Relaxed structures from a DFT study of K on Ga's site in Ga3AlAs4 (P-43m)

They can include metastable forms and reference structures, such as a clean host or a free molecule. Learned potentials proposed many of the starting structures, and made any amorphous part.

A periodic cell (Al6As24Ga17K, charge +2, atomic moments summing to 1.1 μB), relaxed in r2SCAN:
48
Lattice="-5.6712 -5.6712 5.6712 -5.6712 5.6712 5.6712 -5.6712 0 -11.3425" pbc="T T T"
As -9.926 -1.498 -7.011
As -7.256 1.079 -6.83
Ga -8.529 -2.992 -5.622
Al -5.547 -0.117 -5.612
Ga -8.517 2.751 -5.583
As -7.073 -1.492 -4.282
As -12.708 4.227 -4.256
As -10.018 1.338 -4.223
As -9.98 -4.219 -4.134
Ga -2.776 -0.093 -2.862
Ga -8.411 0.01 -2.913
Ga -5.651 -2.818 -2.804
Ga -5.608 2.741 -2.834
Ga -11.346 2.821 -2.797
K -11.956 -2.177 -2.741
As -12.764 1.334 -1.483
As -15.499 -1.446 -1.42
As -4.222 -1.414 -1.422
As -7.023 1.401 -1.399
As -9.852 4.21 -1.442
As -9.574 -1.19 -1.141
Ga -8.39 -2.928 0.042
Al -5.663 -0.068 0.003
Al -11.33 0.032 0.041
Ga -8.459 2.818 -0.023
Al -16.874 -0.027 0.07
As -7.029 4.253 1.346
As -9.834 -4.295 1.441
As -9.921 1.476 1.414
As -12.691 -1.449 1.451
As -7.101 -1.397 1.453
As -4.3 1.296 1.497
Ga -2.85 -0.155 2.844
Ga -14.186 0.003 2.781
Ga -8.444 0.129 2.781
Ga -5.601 2.929 2.786
Ga -5.728 -2.756 2.895
As -7.049 1.572 4.15
As -6.96 -4.412 4.19
As -12.73 1.39 4.203
As -9.651 -1.22 4.462
Al -5.72 0.066 5.487
Ga -8.437 -3.309 5.688
Al -11.339 0.093 5.695
Ga -8.476 2.868 5.663
As -7.834 -1.084 6.309
As -10.028 1.6 7.08
Ga -8.705 0.118 8.412

A periodic cell (Al6As24Ga17K, charge +2, atomic moments summing to 1.1 μB), relaxed in r2SCAN with forces of up to 0.12 eV/Å left:
48
Lattice="-5.6712 -5.6712 5.6712 -5.6712 5.6712 5.6712 -5.6712 0 -11.3425" pbc="T T T"
As -9.65 -1.163 -6.933
As -7.847 0.663 -6.754
Ga -8.475 -2.871 -5.591
Al -5.756 -0.201 -5.562
Al -11.364 0.048 -5.629
Ga -8.745 2.747 -5.602
As -9.97 -4.249 -4.329
As -4.331 1.427 -4.326
As -7.083 -1.547 -4.086
As -10.065 1.424 -4.096
Ga -14.088 -0.053 -2.892
Ga -2.834 0.032 -2.915
Ga -8.413 0.106 -2.882
Ga -11.401 2.9 -2.73
K -11.527 -3.035 -1.887
As -7.043 1.515 -1.457
As -4.199 -1.373 -1.418
As -12.786 1.422 -1.406
As -9.936 4.301 -1.416
As -9.535 -1.016 -1.069
Al -5.676 0.032 -0.087
Ga -8.414 -2.879 0.044
Ga -8.506 2.869 -0.026
Al -11.382 0.097 0.074
As -12.794 -1.482 1.328
As -4.31 1.517 1.268
As -7.015 -1.373 1.411
As -9.903 1.478 1.443
As -7.082 4.263 1.395
Ga -2.806 0.044 2.369
Ga -5.633 -2.876 2.704
Ga -11.314 -2.769 2.798
Ga -14.215 0.014 2.759
Ga -8.472 0.033 2.797
Ga -5.676 2.857 2.802
Ga -11.278 2.802 2.967
As -7.055 -4.217 4.193
As -9.898 -1.355 4.185
As -7.048 1.414 4.203
As -12.753 1.366 4.253
Ga -8.482 -2.782 5.567
Ga -8.461 2.819 5.589
Al -11.326 -0.016 5.667
As -7.046 -1.467 7
As -9.832 1.404 7.04
As -7.002 4.202 6.964
As -9.888 -1.439 9.856
Al -11.294 0.008 11.235

A periodic cell (Al6As24Ga17K, charge -1, atomic moments summing to 0.6 μB), relaxed in r2SCAN with forces of up to 0.18 eV/Å left:
48
Lattice="-5.6712 -5.6712 5.6712 -5.6712 5.6712 5.6712 -5.6712 0 -11.3425" pbc="T T T"
As -7.172 1.277 -7.111
Ga -8.546 -2.974 -5.678
Al -5.784 -0.063 -5.701
Ga -8.538 2.704 -5.747
As -9.97 -4.367 -4.335
As -9.985 1.379 -4.259
As -4.308 1.366 -4.288
As -7.134 -1.496 -4.237
Ga -2.865 -0.025 -2.862
Ga -8.403 0.107 -2.885
Ga -11.367 2.819 -2.854
Ga -5.702 -2.794 -2.757
K -10.947 -2.38 -2.41
As -12.765 1.365 -1.485
As -4.268 -1.403 -1.388
As -7.009 1.511 -1.442
As -9.953 4.241 -1.444
As -9.307 -0.825 -0.79
Al -5.679 0.02 0.006
Ga -8.523 2.859 -0.028
Ga -8.427 -2.924 0.089
Al -11.384 0.121 0.107
As -12.768 -1.485 1.333
As -4.253 1.396 1.4
As -7.099 4.256 1.387
As -7.04 -1.423 1.475
As -9.937 1.514 1.493
Ga -14.23 -0.057 2.711
Ga -11.3 -2.778 2.77
Ga -2.885 -0.084 2.842
Ga -8.494 0.027 2.838
Ga -5.665 2.832 2.776
Ga -5.669 -2.882 2.887
As -7.129 -4.303 4.233
As -9.936 -1.393 4.204
As -12.805 1.371 4.201
As -7.075 1.453 4.211
As -4.258 4.201 4.199
As -4.278 -1.483 4.278
Ga -8.548 -2.839 5.615
Al -11.37 -0.003 5.636
Al -5.754 -0.037 5.633
Al -5.674 5.597 5.615
Ga -8.526 2.798 5.662
As -7.183 -1.421 6.953
As -9.977 1.414 7.07
As -7.117 4.215 7.058
Ga -8.533 -0.061 8.398

A periodic cell (Al6As24Ga17K, charge -1, atomic moments summing to 0.5 μB), relaxed in r2SCAN with forces of up to 0.13 eV/Å left:
48
Lattice="-5.6712 -5.6712 5.6712 -5.6712 5.6712 5.6712 -5.6712 0 -11.3425" pbc="T T T"
Ga -8.477 -0.063 -8.441
As -7.051 1.352 -7.123
As -9.905 -1.484 -7.039
Al -5.731 -0.063 -5.691
Ga -8.494 2.679 -5.721
Ga -8.523 -2.986 -5.624
Al -11.285 5.615 -5.646
As -4.274 1.337 -4.256
As -9.969 -4.304 -4.215
As -7.099 -1.484 -4.236
As -9.945 1.346 -4.234
As -12.755 4.207 -4.25
Ga -5.676 -2.806 -2.767
K -11.34 -1.985 -2.806
Ga -8.407 0.023 -2.824
Ga -2.833 -0.05 -2.837
Ga -11.341 2.792 -2.835
As -4.243 -1.423 -1.369
As -12.74 1.348 -1.438
As -7.002 1.46 -1.431
As -9.927 4.209 -1.421
As -9.439 -1.044 -0.91
Al -5.678 -0.017 0.028
Ga -8.509 2.798 -0.023
Ga -8.428 -2.97 0.078
Al -11.337 0.035 0.103
As -12.782 -1.485 1.364
As -4.248 1.359 1.448
As -7.093 4.248 1.369
As -7.062 -1.444 1.479
As -9.936 1.475 1.488
Ga -11.321 -2.815 2.764
Ga -14.212 -0.059 2.763
Ga -8.499 0.007 2.834
Ga -5.658 2.866 2.767
Ga -5.684 -2.823 2.901
As -9.946 -1.437 4.184
As -12.76 1.357 4.217
As -7.067 1.475 4.183
As -4.242 4.192 4.242
As -7.066 -4.331 4.252
Ga -8.586 -2.962 5.582
Al -11.333 -0.019 5.641
Al -5.678 0.026 5.575
Ga -8.498 2.796 5.69
As -7.547 -1.074 6.606
As -10.002 1.453 7.097
Ga -8.6 0.015 8.491

A periodic cell (Al12As48Ga35K, charge -2), relaxed in r2SCAN:
96
Lattice="5.6712 11.3425 5.6712 5.6712 5.6712 -11.3425 -5.6712 11.3425 -5.6712" pbc="T T T"
Ga 2.827 11.361 -14.173
Ga 0.003 14.209 -14.182
As 1.412 15.638 -12.767
As 2.161 22.024 -12.035
Al 5.586 11.336 -11.356
Ga 2.821 14.203 -11.365
Al -0.085 17.015 -11.361
Al 5.66 17.038 -11.35
Ga 2.868 8.541 -11.317
Al 0.012 11.365 -11.346
Ga 2.92 19.859 -11.266
Al 5.641 22.712 -11.341
As 4.243 9.936 -9.959
As 1.4 18.425 -9.954
As 1.406 12.801 -9.936
As -1.419 15.594 -9.892
As 4.262 15.602 -9.933
As 7.082 18.432 -9.912
As 4.349 21.249 -9.831
Ga 2.844 11.328 -8.599
Ga 2.822 5.665 -8.469
Ga 0.024 8.514 -8.511
Ga -2.787 11.369 -8.516
Ga 0.014 14.195 -8.513
Ga 5.68 14.171 -8.505
Ga 2.835 17.027 -8.525
Ga 2.85 22.711 -8.514
Ga 5.733 19.857 -8.436
K 6.185 8.962 -8.003
As 4.194 7.031 -7.081
As 1.451 9.927 -7.099
As 4.246 12.743 -7.106
As -1.36 12.772 -7.11
As 1.431 15.61 -7.092
As 7.091 15.6 -7.085
As 4.267 18.424 -7.089
As 9.926 18.428 -7.084
As 1.421 21.284 -7.099
As 7.117 21.279 -7.055
As 4.257 24.127 -7.081
Ga 2.833 2.856 -5.656
Ga 2.835 8.429 -5.69
Ga -2.821 8.524 -5.68
Al -5.629 11.335 -5.696
Al 0.024 11.332 -5.697
Ga -2.85 14.1 -5.689
Ga 2.844 14.175 -5.678
Ga 8.53 14.186 -5.663
Al -0.003 17.011 -5.68
Al 5.675 17.015 -5.66
Ga 2.848 19.854 -5.69
Al -0.013 5.704 -5.632
Al 5.69 11.455 -5.58
As -1.378 9.923 -4.27
As 4.25 9.926 -4.286
As -4.25 12.71 -4.331
As 1.413 12.764 -4.26
As -1.434 15.59 -4.283
As 9.928 15.624 -4.261
As 1.424 18.438 -4.283
As 7.098 18.427 -4.261
As 4.271 21.272 -4.272
As 1.396 7.106 -4.211
As 4.251 15.605 -4.244
As 7.064 12.881 -4.148
Ga 5.675 8.519 -2.855
Ga -2.858 11.346 -2.934
Ga -2.751 17.112 -2.855
Ga 0.084 19.926 -2.876
Ga 0.001 2.843 -2.821
Ga 2.815 5.665 -2.824
Ga -0.003 8.527 -2.829
Ga 2.839 11.341 -2.848
Ga -0.014 14.193 -2.84
Ga 2.826 17.025 -2.842
Ga 5.647 14.249 -2.744
As -1.312 18.55 -1.466
As 1.47 21.297 -1.452
As 1.409 4.259 -1.393
As -1.426 7.131 -1.439
As 4.256 7.095 -1.424
As 1.413 9.947 -1.411
As -1.44 12.754 -1.446
As 4.231 12.769 -1.407
As 1.398 15.617 -1.413
As 7.061 15.633 -1.359
As 4.258 18.436 -1.425
Ga 2.831 8.511 -0.005
Al 5.672 11.359 -0.011
Ga 2.812 14.187 0.009
As 1.397 7.079 1.386
As 4.263 9.942 1.396
As 7.089 12.763 1.419
As 4.241 15.603 1.424
As 1.416 18.45 1.407
Ga 2.847 11.345 2.835

A periodic cell (Al12As48Ga35K, atomic moments summing to 1.1 μB), relaxed in r2SCAN:
96
Lattice="5.6712 11.3425 5.6712 5.6712 5.6712 -11.3425 -5.6712 11.3425 -5.6712" pbc="T T T"
As 1.387 18.447 -15.571
Ga 0.004 14.196 -14.179
As 1.407 15.624 -12.766
As 1.903 21.672 -12.269
Ga 2.818 14.204 -11.365
Al -0.063 17.024 -11.372
Ga 2.93 19.739 -11.253
As 3.776 10.323 -10.419
As 7.081 12.724 -9.914
As 1.353 12.83 -9.946
As -1.436 15.609 -9.919
As 4.256 15.581 -9.926
As 1.396 18.392 -9.915
As 4.294 21.271 -9.892
K 5.66 9.348 -8.491
Ga -2.813 11.356 -8.508
Ga 2.709 11.407 -8.503
Ga -0.034 14.224 -8.504
Ga 5.675 14.169 -8.505
Ga 2.835 16.992 -8.501
Ga 0.003 19.845 -8.505
Ga 5.671 19.818 -8.511
Ga 2.843 22.686 -8.486
Ga 2.863 5.676 -8.445
As 4.279 7.09 -7.116
As 1.423 9.89 -7.078
As 4.263 12.725 -7.101
As -1.387 12.769 -7.107
As 1.426 15.582 -7.077
As 7.092 15.585 -7.09
As 4.258 18.409 -7.089
As 1.415 21.264 -7.084
As 7.045 21.267 -7.129
As 4.255 24.117 -7.087
Ga 8.411 19.739 -5.767
Ga 2.826 2.84 -5.664
Al -0.003 5.685 -5.654
Ga 2.858 8.402 -5.692
Al 0.007 11.336 -5.695
Ga 2.833 14.149 -5.661
Ga 8.531 14.205 -5.653
Al 0.006 16.997 -5.666
Al 5.668 16.991 -5.668
Ga 2.845 19.842 -5.681
Al 5.657 22.687 -5.679
Al -5.606 11.354 -5.644
Ga -2.855 14.08 -5.65
Al 5.664 11.421 -5.543
As -1.414 9.942 -4.282
As 4.244 9.893 -4.265
As -1.412 15.562 -4.269
As 4.249 15.581 -4.254
As 1.425 18.425 -4.267
As 4.255 21.267 -4.262
As 1.392 7.099 -4.228
As 1.417 12.732 -4.249
As 7.105 12.832 -4.181
As 9.939 15.624 -4.247
As 7.078 18.389 -4.236
Ga -0.003 8.557 -2.874
Ga -2.872 11.354 -2.901
Ga 0.055 19.888 -2.858
Ga 2.811 5.666 -2.834
Ga 2.846 11.319 -2.833
Ga 0.011 14.17 -2.829
Ga 5.654 14.212 -2.778
Ga 2.835 17.009 -2.84
Ga -2.704 17.078 -2.847
Ga 5.669 19.845 -2.848
As -1.438 7.159 -1.485
As 1.427 4.224 -1.407
As 4.261 7.063 -1.421
As 1.423 9.911 -1.41
As -1.405 12.72 -1.442
As 4.244 12.75 -1.409
As 1.423 15.589 -1.414
As 7.073 15.609 -1.39
As 4.257 18.423 -1.425
As -1.341 18.503 -1.408
As 1.44 21.284 -1.432
Al 0.009 5.748 -0.129
Ga 2.842 8.475 -0.006
Al 0.003 11.322 -0.004
Al 5.668 11.34 0
Ga 2.832 14.167 0.011
Al 0.022 17.017 0.002
Ga 2.846 19.854 -0.018
As 4.254 9.91 1.403
As 1.413 12.738 1.414
As 7.086 12.753 1.418
As 4.253 15.594 1.414
As 1.422 18.444 1.413
Ga 2.843 11.325 2.826
Ga 5.667 14.177 2.834
Ga 2.828 17.012 2.818
As 4.277 12.722 4.244

A periodic cell (Al12As48Ga35K, charge -1, atomic moments summing to 0.5 μB), relaxed in r2SCAN:
96
Lattice="5.6712 11.3425 5.6712 5.6712 5.6712 -11.3425 -5.6712 11.3425 -5.6712" pbc="T T T"
As 1.386 18.479 -15.552
Ga 0.012 14.194 -14.17
Ga 2.835 22.659 -14.112
As 1.457 15.608 -12.78
As 4.246 18.439 -12.765
Ga 2.802 19.918 -11.407
Al 0.001 11.36 -11.345
Ga -2.833 14.184 -11.329
Ga 2.836 14.187 -11.338
Al 0.082 16.927 -11.254
As 3.836 10.437 -10.433
As 4.237 21.283 -9.961
As 1.339 12.846 -9.915
As -1.414 15.572 -9.87
As 4.262 15.606 -9.922
As 7.083 18.431 -9.928
As 1.452 18.453 -9.927
Ga 5.623 19.857 -8.563
Ga 0.013 8.511 -8.503
K 4.75 8.526 -8.526
Ga -2.815 11.34 -8.496
Ga 2.781 11.462 -8.522
Ga 5.685 14.183 -8.512
Ga 2.845 17.023 -8.497
Ga 0.003 19.845 -8.514
Ga 2.84 22.695 -8.518
Ga -0.044 14.187 -8.441
As 7.01 21.275 -7.162
As 1.469 9.916 -7.099
As 7.055 9.902 -7.15
As -1.402 12.735 -7.061
As 4.285 12.761 -7.077
As 1.423 15.604 -7.079
As 7.105 15.603 -7.083
As 4.272 18.435 -7.08
As 1.423 21.273 -7.091
As 4.253 24.116 -7.09
As 3.875 6.609 -6.614
Ga 8.447 19.867 -5.783
Al 0 5.681 -5.656
Ga -2.821 8.528 -5.68
Al 0.037 11.336 -5.682
Al 5.769 11.324 -5.702
Ga 2.85 14.181 -5.673
Ga 8.533 14.185 -5.662
Al -0.004 17.005 -5.661
Al 5.698 17.023 -5.664
Ga 2.842 19.851 -5.672
Ga 2.787 8.488 -5.565
Al -5.57 11.373 -5.646
Ga -2.844 14.106 -5.621
As 4.284 9.939 -4.272
As -1.404 9.958 -4.281
As 1.431 12.761 -4.253
As -1.425 15.6 -4.253
As 4.268 15.604 -4.256
As 9.958 15.618 -4.263
As 1.419 18.429 -4.262
As 4.271 21.27 -4.259
As 1.345 7.102 -4.174
As 7.088 12.784 -4.245
As 7.126 18.444 -4.243
Ga -2.847 11.394 -2.907
Ga 0.008 2.849 -2.822
Ga -2.832 5.687 -2.831
Ga 2.833 5.678 -2.826
Ga -0.048 8.572 -2.833
Ga 2.838 11.324 -2.843
Ga 5.627 14.137 -2.829
Ga -0.006 14.183 -2.838
Ga 8.447 16.904 -2.822
Ga 2.842 17.016 -2.839
Ga 0.012 19.853 -2.844
As 1.456 4.234 -1.404
As -1.414 7.145 -1.447
As 4.261 7.095 -1.411
As 1.413 9.935 -1.415
As 4.229 12.733 -1.404
As 7.011 15.534 -1.404
As 1.423 15.602 -1.416
As -1.391 18.448 -1.418
As 4.264 18.432 -1.417
As 1.422 21.262 -1.438
Al 0.08 5.758 -0.083
Ga 2.84 8.518 0.005
Al 5.686 11.35 0.004
Al -0.007 11.357 -0.012
Ga 2.834 14.182 0.007
Al 0.014 17.031 0.002
As 1.454 7.091 1.436
As 4.267 9.938 1.412
As 7.098 12.761 1.432
As 4.255 15.602 1.424
As 1.433 18.45 1.415
Ga 2.849 11.354 2.837
As 4.282 12.75 4.266

A periodic cell (Al12As48Ga35K, charge +1, atomic moments summing to 1.7 μB), relaxed in r2SCAN:
96
Lattice="5.6712 11.3425 5.6712 5.6712 5.6712 -11.3425 -5.6712 11.3425 -5.6712" pbc="T T T"
As 1.324 18.505 -15.493
As 4.222 12.779 -12.784
As 1.43 15.576 -12.779
Ga 2.823 14.174 -11.333
Al 0.048 16.887 -11.262
Ga 2.932 19.767 -11.282
As 3.905 10.25 -10.335
As 1.343 12.803 -9.926
As -1.451 15.542 -9.876
As 4.254 15.573 -9.919
As 1.416 18.407 -9.916
As 7.079 18.399 -9.919
As 4.286 21.264 -9.893
As 7.087 24.093 -9.923
Ga -2.83 11.332 -8.491
Ga 2.742 11.406 -8.511
Ga 5.677 14.163 -8.505
Ga 2.837 16.984 -8.495
Ga 0 19.822 -8.49
Ga 5.662 19.807 -8.508
Ga 2.833 22.661 -8.487
Ga 5.664 25.496 -8.497
Ga -0.042 14.169 -8.441
K 5.144 8.947 -8.03
As 1.416 9.885 -7.097
As -1.427 12.732 -7.054
As 4.258 12.732 -7.095
As 1.421 15.576 -7.076
As 7.088 15.575 -7.082
As 4.251 18.401 -7.08
As 1.41 21.248 -7.081
As 7.04 21.259 -7.122
As 4.246 24.084 -7.078
As 7.474 10.227 -6.769
As 3.896 6.641 -6.736
Ga 8.433 19.764 -5.769
Al 0.001 11.317 -5.669
Ga 2.826 14.149 -5.659
Ga 8.521 14.171 -5.673
Al 0.011 16.993 -5.66
Al 5.66 16.979 -5.669
Ga 2.833 19.827 -5.671
Al 5.652 22.664 -5.664
Ga 2.815 25.479 -5.654
Ga 2.739 8.464 -5.576
Al -5.613 11.38 -5.618
Al 5.681 11.404 -5.588
Ga -2.884 14.095 -5.608
As -1.434 9.932 -4.261
As 4.264 9.887 -4.263
As -1.404 15.556 -4.274
As 4.243 15.572 -4.251
As 9.951 15.578 -4.269
As 4.242 21.253 -4.252
As 1.338 7.05 -4.179
As 1.41 12.729 -4.248
As 7.105 12.795 -4.197
As 1.416 18.422 -4.249
As 7.074 18.402 -4.25
Ga -2.886 11.375 -2.891
Ga 8.419 16.871 -2.884
Ga -2.719 17.065 -2.884
Ga 2.822 5.647 -2.806
Ga -0.049 8.54 -2.825
Ga 2.821 11.306 -2.84
Ga 0.002 14.161 -2.824
Ga 5.614 14.15 -2.803
Ga 2.824 16.995 -2.836
Ga 5.646 19.824 -2.842
Ga 0.039 19.88 -2.837
As 1.428 4.204 -1.405
As 4.256 7.059 -1.407
As 1.413 9.898 -1.411
As -1.404 12.71 -1.433
As 4.226 12.713 -1.409
As 7.022 15.533 -1.379
As 1.418 15.575 -1.411
As 4.241 18.412 -1.415
As -1.357 18.469 -1.411
As 1.424 21.28 -1.397
Al 0.052 5.724 -0.095
Ga 2.841 8.486 0
Al 0.002 11.312 0.003
Al 5.663 11.319 0.003
Ga 2.819 14.145 0.007
Al 0.014 17 0
Al 5.634 16.996 0.015
Ga 2.833 19.844 0
As 1.422 7.07 1.423
As 4.253 9.905 1.415
As 7.074 12.726 1.43
As 4.239 15.561 1.423
Ga 2.835 11.313 2.832
Ga 5.662 14.156 2.841
Ga 2.825 16.994 2.824
As 4.267 12.713 4.25

A periodic cell (Al12As48Ga35K, charge -2), relaxed in r2SCAN:
96
Lattice="5.6712 11.3425 5.6712 5.6712 5.6712 -11.3425 -5.6712 11.3425 -5.6712" pbc="T T T"
Ga -0.005 14.195 -14.163
As 1.422 15.637 -12.776
As 4.237 18.434 -12.768
As 4.195 12.777 -12.723
Al 5.643 11.361 -11.358
Ga 2.835 19.929 -11.379
Ga 2.861 8.587 -11.345
Al 0.001 11.346 -11.339
Ga 2.789 14.192 -11.323
Al 5.656 17.03 -11.345
Al -0.017 16.916 -11.248
As 4.27 9.987 -9.995
As 1.421 18.45 -9.961
As 1.378 12.784 -9.91
As 4.25 15.6 -9.927
As 7.075 18.429 -9.914
As 4.269 21.273 -9.911
As 7.084 24.117 -9.923
As -1.407 15.503 -9.808
Ga 2.868 11.345 -8.605
Ga 0.019 8.494 -8.501
Ga -2.817 11.336 -8.493
Ga 5.675 14.166 -8.509
Ga 2.825 17.019 -8.523
Ga 8.519 17.024 -8.49
Ga 5.661 19.852 -8.496
Ga 2.842 22.698 -8.509
Ga 8.494 22.687 -8.5
Ga -0.01 14.112 -8.425
K 5.11 8.088 -7.974
As 1.453 9.931 -7.118
As 7.149 9.992 -7.111
As 4.265 12.739 -7.102
As 1.425 15.594 -7.09
As 7.094 15.594 -7.088
As 4.25 18.417 -7.083
As 9.93 18.433 -7.064
As 1.419 21.267 -7.099
As 7.063 21.271 -7.104
As 4.25 24.112 -7.072
As -1.398 12.713 -7.04
As 3.502 6.335 -6.344
Ga -2.819 8.506 -5.668
Al 0.029 11.296 -5.664
Al 5.757 11.339 -5.704
Al -5.59 11.362 -5.67
Ga -2.847 14.131 -5.654
Ga 2.853 14.164 -5.69
Ga 8.528 14.183 -5.658
Al 0 16.996 -5.676
Al 5.684 17.007 -5.661
Ga 2.839 19.846 -5.671
Ga 2.82 2.836 -5.645
Al 0.026 5.665 -5.644
Ga 2.739 8.495 -5.575
As 4.275 9.934 -4.282
As -4.262 12.791 -4.275
As 1.419 12.76 -4.264
As -1.419 15.599 -4.263
As 4.255 15.583 -4.254
As 9.948 15.624 -4.265
As 1.422 18.415 -4.268
As 7.106 18.446 -4.275
As 4.263 21.265 -4.254
As -1.402 9.916 -4.247
As 7.078 12.777 -4.243
As 1.31 7.124 -4.127
Ga 2.811 11.301 -2.852
Ga -2.853 11.383 -2.925
Ga -0.001 2.829 -2.814
Ga 2.812 5.655 -2.824
Ga -0.09 8.52 -2.752
Ga 5.665 8.493 -2.849
Ga 5.598 14.096 -2.817
Ga -0.01 14.171 -2.838
Ga 8.417 16.922 -2.839
Ga -2.807 17.033 -2.811
Ga 2.85 17.008 -2.832
Ga 0.03 19.848 -2.843
As 1.414 4.249 -1.397
As 4.252 7.085 -1.417
As 1.395 9.926 -1.401
As 4.199 12.696 -1.4
As 6.981 15.495 -1.431
As 1.417 15.597 -1.419
As 4.273 18.419 -1.405
As -1.38 18.46 -1.42
As 1.433 21.252 -1.436
Ga 2.831 8.502 0.007
Al 5.671 11.323 0.008
Ga 2.826 14.169 0.014
Al 0.005 17.018 0.006
As 1.423 7.087 1.411
As 4.253 9.921 1.425
As 7.08 12.742 1.43
As 4.249 15.594 1.424

A periodic cell (Al6As24Ga17K, charge -2), relaxed in r2SCAN with forces of up to 0.13 eV/Å left:
48
Lattice="-5.6712 -5.6712 5.6712 -5.6712 5.6712 5.6712 -5.6712 0 -11.3425" pbc="T T T"
Ga -8.49 0.017 -8.452
As -9.931 -1.402 -7.057
As -7.055 1.421 -7.139
Ga -8.476 2.783 -5.757
Ga -8.431 -2.827 -5.747
Al -5.762 0.014 -5.691
As -9.919 1.434 -4.308
As -4.241 1.381 -4.277
As -7.095 -1.418 -4.205
K -10.472 -2.777 -2.873
Ga -11.294 2.853 -2.903
Ga -5.661 -2.768 -2.763
Ga -2.816 0.002 -2.843
Ga -8.463 0.111 -2.837
As -12.71 1.458 -1.523
As -7.114 -4.232 -1.422
As -4.245 -1.366 -1.372
As -7.006 1.511 -1.447
As -9.942 4.279 -1.418
As -9.475 -0.882 -0.906
Al -5.688 0.032 0.013
Al -11.413 0.081 0.041
Ga -8.532 2.836 -0.013
Ga -8.465 -2.811 0.077
As -15.136 0.923 0.905
As -12.703 -1.494 1.397
As -1.432 -1.402 1.408
As -4.212 1.4 1.379
As -7.091 4.253 1.388
As -7.031 -1.415 1.493
As -9.985 1.502 1.476
Ga -5.635 2.814 2.748
Ga -11.245 -2.813 2.802
Ga -14.119 -0.084 2.812
Ga -8.515 0.045 2.821
Ga -5.643 -2.823 2.897
As -9.91 -1.381 4.237
As -7.078 1.472 4.201
As -4.267 4.203 4.162
As -7.102 -4.244 4.26
Al -5.692 5.603 5.591
Ga -8.479 -2.758 5.685
Al -11.354 0.021 5.657
Al -5.752 0.015 5.664
Ga -8.507 2.837 5.675
As -7.084 -1.394 7.076
As -9.956 1.443 7.094
Ga -8.499 -0.012 8.436

A periodic cell (Al12As48Ga35K, atomic moments summing to 1.1 μB), relaxed in r2SCAN:
96
Lattice="5.6712 11.3425 5.6712 5.6712 5.6712 -11.3425 -5.6712 11.3425 -5.6712" pbc="T T T"
As 1.373 18.463 -15.561
As 1.404 15.61 -12.775
As 1.893 21.647 -12.29
Ga 2.815 14.194 -11.366
Al -0.064 16.995 -11.364
Ga 2.93 19.726 -11.252
As 3.759 10.328 -10.438
As 1.333 12.834 -9.953
As 7.075 12.716 -9.918
As -1.451 15.596 -9.914
As 4.249 15.575 -9.928
As 1.39 18.383 -9.919
As 7.075 18.399 -9.934
As 4.288 21.263 -9.889
K 5.579 9.338 -8.459
Ga -2.82 11.343 -8.51
Ga 2.697 11.418 -8.513
Ga -0.048 14.214 -8.494
Ga 5.67 14.16 -8.509
Ga 2.83 16.982 -8.5
Ga 0 19.834 -8.506
Ga 5.663 19.804 -8.51
Ga 2.837 22.677 -8.489
Ga 5.668 25.521 -8.509
Ga 2.852 5.648 -8.443
As 4.255 7.054 -7.093
As 1.427 9.881 -7.09
As 4.264 12.716 -7.104
As -1.394 12.751 -7.103
As 1.421 15.574 -7.078
As 7.087 15.576 -7.094
As 4.253 18.398 -7.087
As 1.412 21.257 -7.091
As 7.038 21.263 -7.138
As 4.249 24.104 -7.086
Ga 8.402 19.727 -5.775
Ga 2.843 8.386 -5.687
Al 0.006 11.318 -5.697
Ga -2.857 14.065 -5.65
Ga 2.83 14.134 -5.666
Ga 8.526 14.191 -5.658
Al 0 16.986 -5.669
Al 5.664 16.976 -5.668
Ga 2.836 19.829 -5.685
Al 5.649 22.673 -5.68
Al -5.607 11.349 -5.635
Al 5.666 11.405 -5.547
As -1.425 9.934 -4.287
As 4.239 9.881 -4.271
As 1.41 12.726 -4.257
As -1.418 15.555 -4.272
As 4.239 15.572 -4.257
As 9.932 15.612 -4.25
As 1.417 18.417 -4.271
As 4.245 21.255 -4.266
As 1.374 7.084 -4.232
As 7.098 12.823 -4.189
As 7.073 18.379 -4.237
Ga -0.011 8.548 -2.876
Ga -2.881 11.351 -2.906
Ga -2.71 17.066 -2.852
Ga 5.662 19.834 -2.85
Ga 0.049 19.878 -2.859
Ga 2.806 5.66 -2.834
Ga 2.839 11.309 -2.841
Ga 0.004 14.158 -2.831
Ga 5.642 14.195 -2.782
Ga 2.827 16.998 -2.841
As -1.44 7.144 -1.481
As 1.427 4.211 -1.413
As 4.255 7.06 -1.421
As 1.423 9.902 -1.416
As -1.407 12.709 -1.444
As 4.239 12.734 -1.411
As 1.417 15.58 -1.419
As 7.058 15.592 -1.392
As 4.251 18.413 -1.427
As -1.345 18.49 -1.41
As 1.431 21.277 -1.433
Al 0.016 5.733 -0.13
Ga 2.836 8.465 -0.005
Al -0.001 11.306 -0.007
Al 5.665 11.324 0
Ga 2.822 14.149 0.005
Ga 8.489 14.168 0.008
Al 0.014 17.001 0
Al 5.653 17.007 0.017
Ga 2.839 19.842 -0.022
As 4.245 9.904 1.403
As 7.077 12.742 1.415
As 4.237 15.578 1.414
As 1.412 18.435 1.405
Ga 2.834 11.316 2.825
Ga 5.661 14.163 2.833
Ga 2.822 17.005 2.813
As 4.272 12.711 4.244
